Zn2Y2Se (space group R-3m) by DFT (r2SCAN) → rigidity modulus 36.3 GPa, Young's modulus E 94.0 GPa, ν 0.29, mass density 5.82 g/cm^3, hydrostatic bulk modulus 75.4 GPa, universal anisotropic index 0.85
Y4AsTe3 (space group I4/mmm) by r2SCAN+rVV10 → compression modulus 70 GPa
MoZnSr2O6 (space group C2/m) by DFT (r2SCAN) → ΔE(VB1–VB2) 0.01 eV
Ba2Au5Ge2 (space group P4/mmm) by DFT (r2SCAN) → number of electrons in occupied 4p states per Ge atom 3.4, occupied Ge 4p band center relative to the Fermi level -3.58 eV
TiPt6Zn (space group P4/mmm) by DFT (r2SCAN) → interband ε2 at 0.5 eV 9.9, interband ε2 at 0.75 eV 27, interband ε2 at 1 eV 47, interband ε2 at 1.25 eV 55, interband ε2 at 1.5 eV 37, interband ε2 at 2 eV 34
C8H12FeKN8 (space group C2/c) by r2SCAN+rVV10 → magnetization M 0.03 Bohr magnetons per atom
BaTeS3 (space group Pnma) by r2SCAN+rVV10 → C11 43.9 GPa, C12 13.4 GPa, C13 25.0 GPa, C22 72.2 GPa, C23 20.2 GPa, C33 52.9 GPa
AuNiAs4 (space group P2_1/c) by DFT (r2SCAN) → Fermi-level DOS including spin-orbit effects 0.45 per eV per atom
MnNi2Ga2 (space group P-3m1) by DFT (r2SCAN) → mean Bader atomic volume of manganese 12.0 Å^3, mean Bader atomic volume of nickel 13.6 Å^3, mean Bader atomic volume of gallium 14.8 Å^3
V3Pb5O12F (space group P6_3/m) by DFT (r2SCAN) → shortest V–O distance 1.71 Å, shortest Pb–O distance 2.43 Å, shortest Pb–F distance 2.49 Å
ZnCuPtZr (space group F-43m) by DFT (r2SCAN) → formation energy -0.59 eV/atom
AuRu5Sc6 (space group Immm) by DFT (r2SCAN) → interband ε2 at 0.5 eV 56, interband ε2 at 0.75 eV 25, interband ε2 at 1 eV 16, interband ε2 at 1.25 eV 15, interband ε2 at 1.5 eV 13, interband ε2 at 2 eV 14
Ta5EuK2O15 (space group Pbam) by DFT (r2SCAN) → number of electrons in occupied 5d states per Ta atom 2.3, centroid of the occupied Ta 5d PDOS (E_VBM = 0) -4.01 eV, number of electrons in occupied 2p states per O atom 4.9, centroid of the occupied O 2p PDOS (E_VBM = 0) -2.53 eV
NpBaNa2F8 (space group I-4m2) by DFT (r2SCAN) → magnetization M 0.25 Bohr magnetons per atom
PdP2O6 (space group Pmna) by DFT (r2SCAN) → C44 16.3 GPa, C55 6.5 GPa, C66 18.3 GPa
TiNb2Te6 (space group C2/m) by r2SCAN+rVV10 → rigidity modulus 22.1 GPa, Young's modulus E 52.9 GPa, ν 0.20, mass density 6.76 g/cm^3, hydrostatic bulk modulus 25.0 GPa, universal anisotropic index 1.9